1. rock-salt VO (space group Fm3̄m, #225): DFT-LDA a-axis lattice constant 4.091 Å, mass density 6.493 g/cm3, average nearest-neighbor distance ⟨dNN⟩ 2.046 Å, average distance between O and its 6 nearest neighbours 2.046 Å [experiment: a = 4.12 Å (B1), density 5.758 g/cm³]
2. Si₈C₇Ge (space group Pm, #6), P substituting for Si (site 8 of 8), 6.25% P-doped: GGA-PBE a-axis lattice constant 7.636 Å, cell parameter along the b axis 3.153 Å, unit-cell edge length c 7.656 Å, avg. dopant–NN distance (3 neighbors) 1.895 Å, relative change in volume per atom -0.282 %
3. ilmenite-type NaBiO₃, Li substituting for Na, on 1 of 6 sublattice sites: GGA-PBE a-axis lattice constant 5.654 Å, unit-cell edge length c 16.06 Å, avg. dopant–NN distance (6 neighbors) 2.411 Å, relative change in volume per atom -2.008 %
4. tetragonal rutile VO₂: GGA-PBEsol a-axis lattice constant 4.536 Å, unit-cell edge length c 2.802 Å, mass density 4.777 g/cm3, average nearest-neighbor distance ⟨dNN⟩ 1.905 Å, closest atom–atom distance 1.905 Å [experiment: a = 4.549 Å (tetragonal), density 4.65 g/cm³ (tetragonal, theoretical density)]
5. Ga₃P₂As (space group P3m1, #156): GGA-PBEsol a-axis lattice constant 3.896 Å, unit-cell edge length c 9.546 Å, mass density 4.580 g/cm3, average nearest-neighbor distance ⟨dNN⟩ 2.367 Å, closest atom–atom distance 2.352 Å
6. Si₉C₈As (space group R3m, #160), long dopant–dopant distance: r²SCAN a-axis lattice constant 9.509 Å, unit-cell edge length c 15.49 Å, shortest As–As distance 5.063 Å
7. AlIn₃As₄ (space group P4̄3m, #215), Zn substituting for Al, on 1 of 4 sublattice sites: GGA-PBE a-axis lattice constant 6.063 Å, avg. dopant–NN distance (4 neighbors) 2.505 Å, relative change in volume per atom -0.110 %
8. ZrTiO4 (space group P21/m): GGA-PBEsol a-axis lattice constant 6.172 Å, cell parameter along the b axis 3.621 Å, unit-cell edge length c 6.687 Å, mass density 4.950 g/cm3, average nearest-neighbor distance ⟨dNN⟩ 1.903 Å, ∠(a, c) of the conventional cell 114.2 deg [experiment: ZrTiO4 (orthorhombic, Pbcn): density 5.15 g/cm³ (theoretical density from unit cell)]
9. Ge₇Si₃ (space group R3m, #160): GGA-PBE a-axis lattice constant 4.013 Å, unit-cell edge length c 49.08 Å
10. CdZnSeS (space group R3m): GGA-PBEsol a-axis lattice constant 4.014 Å, unit-cell edge length c 20.11 Å, mass density 5.127 g/cm3, average nearest-neighbor distance ⟨dNN⟩ 2.437 Å, average distance between S and its 4 nearest neighbours 2.432 Å
11. Ge2Si4C (space group Cm): DFT-LDA a-axis lattice constant 12.13 Å, cell parameter along the b axis 3.632 Å, unit-cell edge length c 10.91 Å
12. MgCd₂Se₃ (space group P2₁, #4), Sb substituting for Mg, on 1 of 4 sublattice sites: r²SCAN a-axis lattice constant 4.345 Å, cell parameter along the b axis 7.053 Å, unit-cell edge length c 11.44 Å, avg. dopant–NN distance (4 neighbors) 2.891 Å, relative change in volume per atom 2.584 %
13. Ca₂InN (space group P2₁/m, #11), O substituting for N, on 1 of 8 sublattice sites: GGA-PBE a-axis lattice constant 3.498 Å, cell parameter along the b axis 5.013 Å, unit-cell edge length c 10.24 Å, avg. dopant–NN distance (6 neighbors) 2.459 Å, relative change in volume per atom -1.199 %
14. GaAlBAs₃ (space group P3m1, #156): r²SCAN a-axis lattice constant 3.807 Å, unit-cell edge length c 9.464 Å, mass density 4.645 g/cm3, average nearest-neighbor distance ⟨dNN⟩ 2.268 Å, closest atom–atom distance 2.078 Å
15. Cd₂SeTe (space group R3m, #160), I substituting for Te, biaxial ε∥ = -1.2% in (0001) ({111} in cubic indices), 1/7 substitution: GGA-PBE a-axis lattice constant 4.479 Å, unit-cell edge length c 22.69 Å, avg. dopant–NN distance (4 neighbors) 3.059 Å, relative change in volume per atom 1.258 %
16. half-Heusler LuAuSn: GGA-PBE a-axis lattice constant 6.659 Å, mass density 11.04 g/cm3, average nearest-neighbor distance ⟨dNN⟩ 2.883 Å, average distance between Lu and its 4 nearest neighbours 2.883 Å [experiment: a = 6.563 Å (MgAgAs type, X-ray powder diffraction)]
17. InSbSe₃ (space group R3m, #160): r2SCAN+D3(BJ) a-axis lattice constant 4.001 Å, unit-cell edge length c 28.41 Å, mass density 5.990 g/cm3, average nearest-neighbor distance ⟨dNN⟩ 2.755 Å, average interlayer distance d 9.468 Å [experiment: InSbSe3 (α, orthorhombic): density 6.07 g/cm³]
18. Cd₂MgZnTe₄ (space group I4̄, #82), Au substituting for Cd (site 2 of 2), on 1 of 8 sublattice sites: GGA-PBE a-axis lattice constant 6.477 Å, unit-cell edge length c 12.88 Å, avg. dopant–NN distance (4 neighbors) 2.786 Å, relative change in volume per atom -0.978 %
19. Hf2Zr2C3N (space group R-3m): r²SCAN a-axis lattice constant 3.287 Å, unit-cell edge length c 32.22 Å
20. Ta₂Nb₂AsP₃ (space group Cm, #8), Hf substituting for Nb (site 1 of 2), 25% Hf-doped: r²SCAN a-axis lattice constant 12.06 Å, cell parameter along the b axis 3.376 Å, unit-cell edge length c 6.747 Å, avg. dopant–NN distance (6 neighbors) 2.598 Å, relative change in volume per atom 1.425 %
21. Sc₅InN₆ (space group P2/m, #10): GGA-PBE a-axis lattice constant 5.576 Å, cell parameter along the b axis 3.223 Å, unit-cell edge length c 7.873 Å
22. defect chalcopyrite ZnGa2Te4 (space group I-4), In substituting for Ga (site 1 of 2), 1 in 10: GGA-PBE a-axis lattice constant 6.088 Å, unit-cell edge length c 12.05 Å, avg. dopant–NN distance (4 neighbors) 2.822 Å, relative change in volume per atom 1.211 %
23. Sn3Ge4Si5 (space group P3m1), Sb substituting for Ge (site 4 of 4), 1 in 12: DFT-LDA a-axis lattice constant 4.070 Å, unit-cell edge length c 20.10 Å, avg. dopant–NN distance (4 neighbors) 2.621 Å, relative change in volume per atom 1.272 %
24. Ga₂TeSe (space group R3m, #160): PBE+D3(BJ) a-axis lattice constant 3.936 Å, unit-cell edge length c 24.19 Å, mass density 5.310 g/cm3, average nearest-neighbor distance ⟨dNN⟩ 2.512 Å, average interlayer distance d 8.063 Å
25. Ti₂GaC MAX phase (space group P6₃/mmc, #194), Cd substituting for Ga, on 1 of 8 sublattice sites: GGA-PBEsol a-axis lattice constant 3.048 Å, unit-cell edge length c 13.44 Å, avg. dopant–NN distance (12 neighbors) 2.964 Å, relative change in volume per atom 1.275 %
26. Cu₂O (space group Pn3̄m, #224): r²SCAN a-axis lattice constant 4.247 Å [experiment: a = 4.27 Å (cuprite)]
27. Sc₃Ga₂N₅ (space group I4/mmm, #139): GGA-PBEsol a-axis lattice constant 3.132 Å, unit-cell edge length c 21.46 Å, mass density 5.432 g/cm3, average nearest-neighbor distance ⟨dNN⟩ 2.091 Å, average distance between Ga and its 6 nearest neighbours 2.161 Å
28. Ga₁₃Ge₂ (space group R3̄m, #166), Cl substituting for Ga (next to 2 Ge), on 1 of 26 sublattice sites: r²SCAN a-axis lattice constant 8.291 Å, unit-cell edge length c 17.69 Å, avg. dopant–NN distance (2 neighbors) 2.392 Å, relative change in volume per atom 0.635 %
29. In₂Al₂P₃As (space group Pmm2, #25): r²SCAN a-axis lattice constant 4.057 Å, cell parameter along the b axis 8.090 Å, unit-cell edge length c 5.744 Å
30. HfSnGe₂O₈ (space group I4̄, #82): GGA-PBE a-axis lattice constant 4.879 Å, unit-cell edge length c 10.77 Å
31. HfSiO4 (space group F-43m), In substituting for Si, 1 in 4: GGA-PBE a-axis lattice constant 8.513 Å, avg. dopant–NN distance (4 neighbors) 2.010 Å, relative change in volume per atom 8.151 %
32. full-Heusler Co₂CrSi, Sn substituting for Si, on 1 of 8 sublattice sites: GGA-PBE a-axis lattice constant 5.682 Å, avg. dopant–NN distance (8 neighbors) 2.566 Å, relative change in volume per atom 2.539 %